First-principles data

When R8 Si ((0001)-plane biaxial strain: -1%) is calculated with PET-MAD-S 1.6 (machine-learned potential), the energy relative to the unstrained cell is 2.414 meV/atom and the mean in-plane stress, positive in tension is -2.099 GPa.

We ran DFT-PBEsol on ZnMg₂O₃ (space group P3̄m1, No. 164) (under uniaxial strain of -1% in the [0001] direction) and found that its energy relative to the unstrained cell is 0.934 meV/atom and its uniaxial stress, positive in tension is -2.928 GPa.

When ordered CoGe₀.₂₅Si₀.₇₅ (space group R3, No. 146) (shear strain of +3.38% between the [112̄0] and [0001] directions) is calculated with GFN1-xTB (tight binding), the energy relative to the unstrained cell is 3.259 meV/atom and the shear stress is 2.669 GPa.

We ran CHGNet 0.3.0+D3(BJ) (machine-learned potential) on WCuO₄ (space group P1̄, No. 2) ((010)-plane biaxial strain: +1.5%) and found that its energy relative to the unstrained cell is 2.001 meV/atom and its mean in-plane stress, positive in tension is 1.819 GPa.

We ran Stillinger-Weber (force field) on a sheet of Mo2S3Se (+0.75% uniaxial strain along a shortest lattice vector) and found that its energy relative to the unstrained cell is 0.486 meV/atom and its uniaxial stress, positive in tension is 0.710 N/m.

We ran PET-OMat-S (machine-learned potential) on Ti5C2N3 (space group I4/mmm) (+1.5% uniaxial strain along [001]) and found that its energy relative to the unstrained cell is 2.997 meV/atom and its uniaxial stress, positive in tension is 6.307 GPa.

We ran DFT-PBEsol on TiSiO₄ (space group Cmmm, No. 65) (under uniaxial strain of +3% in the [001] direction) and found that its energy relative to the unstrained cell is 10.54 meV/atom and its uniaxial stress, positive in tension is 12.38 GPa.

We ran PET-OMat-S+D3(BJ) (machine-learned potential) on MgZnHg6SeSTe6 (space group R3m) (+1.5% biaxial strain in the (0001) plane, other dimensions held) and found that its energy relative to the unstrained cell is 3.908 meV/atom and its mean in-plane stress, positive in tension is 1.272 GPa.

When ZrSi4GeN8 (space group I-4) (+0.8% biaxial strain in the (001) plane) is calculated with GFN1-xTB (tight binding), the energy relative to the unstrained cell is 0.765 meV/atom and the mean in-plane stress, positive in tension is 1.364 GPa.

When ZrSi₂O₆ (space group C222, No. 21) ((100)-plane biaxial strain: -1.5%) is calculated with rigid-ion Morse (force field), the energy relative to the unstrained cell is 3.532 meV/atom and the mean in-plane stress, positive in tension is -2.092 GPa.

When wurtzite CdTe (under uniaxial strain of -1% in the [0001] direction) is calculated with MACE-MPA-0+D3(BJ) (machine-learned potential), the energy relative to the unstrained cell is 0.544 meV/atom and the uniaxial stress, positive in tension is -0.493 GPa.

When Hf2CN (space group R-3m) (-0.5% biaxial strain in the (0001) plane) is calculated with MACE-MPA-0 (machine-learned potential), the energy relative to the unstrained cell is 1.092 meV/atom and the mean in-plane stress, positive in tension is -2.907 GPa.

We ran RPBE on rock-salt YN (space group Fm-3m) (-0.8% uniaxial strain along [110]) and found that its energy relative to the unstrained cell is 0.827 meV/atom and its uniaxial stress, positive in tension is -2.221 GPa.

We ran PET-OMat-S (machine-learned potential) on cubic RbCdF3 (space group Pm-3m) (+1.5% shear strain between [001] and [110]) and found that its energy relative to the unstrained cell is 0.221 meV/atom and its shear stress is 0.254 GPa.

We ran SevenNet-0 (machine-learned potential) on hexagonal Cu₅Gd (under uniaxial strain of +2% in the [112̄0] direction) and found that its energy relative to the unstrained cell is 1.643 meV/atom and its uniaxial stress, positive in tension is 1.730 GPa.

When an ultrathin sheet of ordered PtS₀.₅Te₀.₅ (uniaxially strained by +0.5% along a shortest lattice vector) is calculated with PET-OMat-S (machine-learned potential), the energy relative to the unstrained cell is 0.179 meV/atom and the uniaxial stress, positive in tension is 0.329 N/m.